DFT results

Compound & Symmetry & Case & Theory & Average outward breathing displacement of the defect's nearest neighbours [Å] & Largest host-atom relaxation distance [Å] \\
\hline
MgZnTe2 & Pmn21 & neutral Mg vacancy, 32-atom cell & DFT (PBE) & -0.210 & 0.258 \\
tetragonal BaTiO3 & P4mm & neutral O vacancy (2-fold site), 40-atom cell & DFT (PBE) & 0.176 & 0.185 \\
ordered GaTe$_{0.25}$Se$_{0.75}$ & P3m1 & Ga$_{\mathrm{Te}}^{0}$ center, 32-atom cell & rVV10 & -0.217 & 0.265 \\
MgB$_{2}$Si$_{2}$ & P2$_{1}$/c & Si$_{\mathrm{Mg}}^{0}$ center, 30-atom cell & r2SCAN meta-GGA & -0.086 & 0.544 \\
In$_{2}$GaPAs$_{2}$ & P3m1 & As$_{\mathrm{P}}^{0}$ center, 24-atom cell & DFT (PBEsol) & 0.058 & 0.065 \\
ZrTi$_{2}$N$_{3}$ & P-3m1 & Vac$_{\mathrm{N}}^{0}$ center (next to 3 Ti and 3 Zr), 24-atom cell & DFT (PBEsol) & 0.051 & 0.079 \\
Li$_{2}$MgPb & Fm-3m & Vac$_{\mathrm{Pb}}^{0}$ center, 32-atom cell & r2SCAN meta-GGA & -0.035 & 0.120 \\
Pt$_{2}$Si & P31m & Pt$_{\mathrm{Si}}^{0}$ center (site 2 of 2), 27-atom cell & DFT (PBEsol) & 0.109 & 0.276 \\
GeSi$_{2}$N$_{4}$ & P2$_{1}$/m & Vac$_{\mathrm{N}}^{0}$ center (site 2 of 4), 28-atom cell & DFT-LDA & -0.071 & 0.135 \\
ordered Mg$_{0.2}$Zn$_{0.8}$O & Cm & Vac$_{\mathrm{Zn}}^{0}$ center (site 4 of 4), 30-atom cell & DFT (PBE) & 0.224 & 0.245 \\
Ba2CoWO6 & Fm-3m & neutral Ba vacancy, 30-atom cell & DFT (PBEsol) & 0.036 & 0.093 \\
Sc$_{4}$InGaN$_{6}$ & C2/m & Vac$_{\mathrm{Sc}}^{0}$ center (site 1 of 2), 24-atom cell & DFT (PBE) & 0.150 & 0.185 \\
beta-Si$_{3}$N$_{4}$ & P6$_{3}$/m & Vac$_{\mathrm{N}}^{0}$ center (site 2 of 2), 28-atom cell & DFT (PBEsol) & -0.104 & 0.205 \\
ZrTaSnSe6 & P3m1 & neutral Sn-on-Zr antisite, 36-atom cell & r2SCAN+D3(BJ) & 0.026 & 0.033 \\
ordered In$_{0.25}$Ga$_{0.75}$S & P3m1 & Vac$_{\mathrm{In}}^{0}$ center, 32-atom cell & r2SCAN+D3(BJ) & 0.107 & 1.229 \\
YGaN$_{2}$ & P-4m2 & Vac$_{\mathrm{Y}}^{0}$ center, 32-atom cell & DFT (PBEsol) & 0.154 & 0.328 \\
ordered Zr$_{0.2}$Ti$_{0.8}$N & I4/m & Vac$_{\mathrm{Ti}}^{0}$ center, 30-atom cell & DFT (PBEsol) & 0.089 & 0.122 \\
spinel CdIn2O4 & Fd-3m & neutral O vacancy, 28-atom cell & DFT (PBE) & -0.070 & 0.326 \\
InGa3Al2N6 & P3m1 & neutral In-on-N antisite (site 1 of 6), 36-atom cell & DFT (PBEsol) & 0.442 & 0.824 \\
Be4NiSi & F-43m & neutral Ni vacancy, 24-atom cell & DFT (PBEsol) & 0.003 & 0.023 \\
La$_{2}$Al$_{2}$I & P6$_{3}$/mmc & Vac$_{\mathrm{La}}^{0}$ center, 40-atom cell & r2SCAN meta-GGA & 0.015 & 0.037 \\
SiGe$_{2}$N$_{4}$ & I-42d & Vac$_{\mathrm{Si}}^{0}$ center, 28-atom cell & r2SCAN meta-GGA & 0.090 & 0.135 \\
LaYPd5Zn5 & P3m1 & neutral Pd vacancy (next to 6 Pd and 2 Zn), 36-atom cell & DFT (PBEsol) & -0.129 & 0.248 \\
Sb$_{2}$Se$_{3}$ & Pnma & Vac$_{\mathrm{Se}}^{0}$ center (3-fold site), 40-atom cell & PBE+D3(BJ) & -0.226 & 0.638 \\
AuZn & P63/mmc & neutral Au vacancy, 32-atom cell & DFT (PBEsol) & -0.140 & 0.162 \\
wurtzite ZnO & P6$_{3}$mc & Vac$_{\mathrm{Zn}}^{0}$ center, 36-atom cell & DFT (PBE) & 0.217 & 0.278 \\
PbSiGe$_{2}$ & R3m & Pb$_{\mathrm{Si}}^{0}$ center, 28-atom cell & DFT (PBEsol) & 0.237 & 0.263 \\
TaWS$_{3}$Te & P3m1 & Vac$_{\mathrm{S}}^{0}$ center (site 2 of 3), 24-atom cell & rev-vdW-DF2 & -0.060 & 0.074 \\
Al$_{2}$S$_{3}$ & Cc & Vac$_{\mathrm{Al}}^{0}$ center (site 2 of 2), 30-atom cell & r2SCAN meta-GGA & -0.286 & 1.039 \\
ordered PbS$_{0.5}$Se$_{0.5}$ & R-3m & Vac$_{\mathrm{Pb}}^{0}$ center, 28-atom cell & DFT (PBE) & 0.142 & 0.209 \\
HfTaNbC$_{3}$ & P3m1 & Hf$_{\mathrm{Nb}}^{0}$ center, 24-atom cell & r2SCAN meta-GGA & 0.017 & 0.025 \\
Ti4GaC2Bi & P-6m2 & neutral Ga vacancy, 32-atom cell & DFT (PBE) & 0.006 & 0.083 \\